We ran GGA-PBE on HfGeZrTiO₈ (space group P2) and found that its energy of mixing from Hf2ZrTiO8 and Ge2ZrTiO8 in the C222 structure is 7.452 meV/atom.